Simulation summary

MACE-MPA-0 (machine-learned potential) gives tetragonal SnGe₉ (tin germanide) (I4̄m2, #119) a shear modulus (Hill average) of 34.11 GPa, a Young's modulus (Hill average) of 87.49 GPa, an elastic constant C11 of 119.6 GPa, an elastic constant C12 of 31.53 GPa, an elastic constant C13 of 50.99 GPa and an elastic constant C33 of 96.88 GPa.

Experiment gives In2Se (phase not stated) a density of 6.17 g/cm³. PBEsol gives trigonal In₂Se (indium selenide) (P3̄m1, #164) a density of 6.514 g/cm³, a mean distance to the nearest neighbour of 2.910 Å, a lattice constant a of 4.042 Å, a lattice constant c of 5.560 Å and a shortest distance from In to another atom of 2.910 Å.

WC predicts that AuTlI4 (C2/m) (at 1 GPa) has a calculated band gap of 0.3 eV.

LAK predicts that rhombohedral BaCaSbBr (R3̄m, #166) has a mean electron mass of 0.67 electron masses.

optB88-vdW gives cubic intermetallic LiVPtCd (F4̄3m, #216) (remark: doubtful: the gap is so narrow that the bands may be inverted) a mean electron mass of 0.34 electron masses.

PBEsol predicts that trigonal Ru₂Ga₂Ge (ruthenium gallium germanide) (P3̄m1, #164) has a density of states within about 0.2 eV of the Fermi level of 0.506 states/eV per atom.

r2SCAN predicts that trigonal Ga₂PAs (P3m1, #156) (lattice fixed to that of In₂PAs) has a mean distance to the nearest neighbour of 2.576 Å and a mean distance from the Ga site to its 4 nearest neighbours of 2.601 Å.

TM gives orthorhombic Zr₃PbC (zirconium lead carbide) (Cmcm, #63) (lattice fixed to that of Zr₃GaC) a calculated band gap of 0.0 eV.

PET-OMat-S (machine-learned potential) predicts that rhombohedral intermetallic Hf₄Mo (R3̄m, #166) (lattice fixed to that of Ta₄Mo) has an elastic constant C44 of 46.69 GPa, a Poisson's ratio (Hill average) of 0.381, a longitudinal speed of sound in a polycrystal of 4.247 km/s, a transverse speed of sound in a polycrystal of 1.861 km/s and an elastic Debye temperature of 240.1 K.

GFN1-xTB (tight binding) predicts that monoclinic ZrNbS₄ (zirconium niobium sulfide) (P2/m, #10) (remark: doubtful: it relaxed to a cell whose proportions differ from the given one's by over 8%; without LO-TO splitting) has a top optical phonon of 298 cm⁻¹.

GFN1-xTB (tight binding) gives orthorhombic Si₂CGe (Pmc2₁, #26) (under biaxial strain of -0.5% in the (100) plane) (remark: doubtful: so small a gap may close between the k-points) a calculated band gap of 0.1 eV.

r2SCAN gives tetragonal ScSb₂ (scandium antimonide) (P4/nmm, #129) a volume of 25 Å³ per atom.